rVV10 run on HgTlF6 in P-1, no. 2 finished: volume = 16 Å³ per atom
HSE06 hybrid DFT run on Ta4NbV2 in Cmmm finished: volume = 17 Å³ per atom